Simulation summary

1. Ti<sub>16</sub>Ge<sub>8</sub>O<sub>47</sub>Se [P1, no. 1]: DFT-HSE06 calculated band gap E<sub>g</sub> 4.29 eV
2. Ta<sub>3</sub>W<sub>2</sub>Sb<sub>2</sub> [I4/mmm, no. 139]: DFT-r2SCAN calculated band gap E<sub>g</sub> 0.00 eV
3. Th<sub>2</sub>N<sub>2</sub>Te [I4/mmm, no. 139]: DD-r2SCANH with spin-orbit coupling calculated band gap E<sub>g</sub> 2.27 eV
4. SnSiSe<sub>4</sub> [I-4, no. 82]: DFT-HSE06 calculated band gap E<sub>g</sub> 2.58 eV
5. Rb5LaBi4Te10 [C2/m]: DFT-HSE06 calculated band gap E<sub>g</sub> 2.01 eV
6. Ca<sub>2</sub>PbF<sub>6</sub> [I4/mmm, no. 139]: DFT-HSE06 calculated band gap E<sub>g</sub> 6.02 eV
7. CuMg<sub>31</sub>Ti<sub>7</sub>TaN<sub>32</sub> [P1, no. 1]: r2SCANh calculated band gap E<sub>g</sub> 1.62 eV
8. Ni<sub>7</sub>Ge<sub>3</sub> [C2/c, no. 15]: DFT-r2SCAN calculated band gap E<sub>g</sub> 0.00 eV
9. Ba<sub>3</sub>Nb<sub>2</sub>O<sub>6</sub>N [I4/mmm, no. 139]: DFT-r2SCAN calculated band gap E<sub>g</sub> 0.00 eV
10. Sr<sub>2</sub>ZrGeO<sub>6</sub> [I4/m, no. 87]: PBE0 calculated band gap E<sub>g</sub> 6.83 eV
11. KGd<sub>3</sub>O<sub>2</sub>NBr<sub>3</sub> [Fmmm, no. 69]: DFT-HSE06 calculated band gap E<sub>g</sub> 2.79 eV
12. Al<sub>3</sub>NbO<sub>4</sub>(PO<sub>4</sub>)<sub>2</sub> [C222<sub>1</sub>, no. 20]: DD-r2SCANH with spin-orbit coupling calculated band gap E<sub>g</sub> 9.91 eV
13. Ge<sub>4</sub>TeSe<sub>3</sub> [R3m, no. 160]: DFT-HSE06 calculated band gap E<sub>g</sub> 0.36 eV
14. PoO2 [Fm-3m]: r2SCANh calculated band gap E<sub>g</sub> 2.57 eV
15. Co<sub>9</sub>Ga<sub>8</sub>Sb<sub>2</sub> [P4/mmm, no. 123]: DFT-r2SCAN calculated band gap E<sub>g</sub> 0.00 eV
16. Ca3CdZnAs2S2 [R3m]: DD-RSH-CAM with spin-orbit coupling calculated band gap E<sub>g</sub> 1.80 eV